| compound | space group | system | functional | remark | result |
|---|---|---|---|---|---|
| Sc-Ru-Pt-Sn compound ScRuPtSn | I-4m2 | (100) surface, 10.7 Å thick | vdW-DF3-opt1 | - | density of states within about 0.2 eV of the Fermi level 0.524 states/eV per atom |
| (100)-oriented FrAuI2Cl surface | I4/mmm | 8.1 Å thick | DFT-PBEsol | - | ionization energy 5.86 eV |
| ordered Cs0.5K0.5AcCl4 | Imma | - | DFT (r2SCAN) | - | electron effective mass 1.06 electron masses |
| Sr-Sc-Zn compound SrSc4Zn5 | - | film, in (110) orientation,, slab thickness of about 7 Å, indexed in the ordered cell, Sr atoms nearest the surface replaced with Na | DFT (LDA) | - | density of states within about 0.2 eV of the Fermi level 1.019 states/eV per atom |
| GaAl2N2As | P3m1 | Hg(Al) (site 3 of 4), 1/16 substitution | DFT-PBEsol | - | density of states within about 0.4 eV of the Fermi level 0.100 states/eV per atom |
| hafnium tantalum nitride Hf3TaN4 | Pmm2 | - | AM05 | - | density of states within about 0.4 eV of the Fermi level 0.310 states/eV per atom |
| Fe-Pt-Pd compound Fe5Pt5Pd2 | - | film, in (100) orientation,, slab thickness of about 12 Å, indexed in the ordered cell, Fe atoms nearest the surface replaced with Co | DFT (r2SCAN) | - | density of states within about 0.2 eV of the Fermi level 0.652 states/eV per atom; spin polarisation near the Fermi level -39.59 %; largest spin moment on one atom 3.433 μB |
| rubidium iron selenide RbFeSe2 | C2/c | As(Se), 1/16 substitution | SCAN+rVV10 | doubtful | computed widest gap near the Fermi level 0.457 eV |